{"formula": "Mn2P", "sg": "P-62m", "xc": "RPBE", "density of states within about 0.2 eV of the Fermi level [states/eV per atom]": 1.010, "spin polarisation near the Fermi level [%]": 52.15, "largest spin moment on one atom [μB]": 2.862, "experiment": "ordered moment 0.02 μB (hexagonal, for Mn, 4.2 K, Mn I site)"}
{"formula": "Na3Ag2 intermetallic", "sg": "#123", "case": "[100]–[001] shear strain: +4.5%", "xc": "DFT-PBE", "density of states within about 0.2 eV of the Fermi level [states/eV per atom]": 0.283}
{"formula": "WTi2VSi4", "sg": "Pmm2", "case": "-2.25% biaxial strain in the (001) plane, other dimensions held", "xc": "DFT-PBEsol", "density of states within about 0.2 eV of the Fermi level [states/eV per atom]": 0.532}
{"formula": "Ti3Ru2Al3 intermetallic", "sg": "#25", "case": "uniaxially strained by -1.6% along [100]", "xc": "DFT-r2SCAN", "density of states within about 0.2 eV of the Fermi level [states/eV per atom]": 0.635, "spin polarisation near the Fermi level [%]": 1.90, "largest spin moment on one atom [μB]": 0.745}